Calculated properties

bare amorphous InGaZnO4, reaction TiCl4 → TiCl3* + Cl* (dissociative adsorption), 1.16 nm² cell / r²SCAN+rVV10 (remark: one patch of a glass that a learned potential made) / length of the new Ti-O bond in the product: 1.82 Å / length of the new Cl-Ga bond in the product: 2.37 Å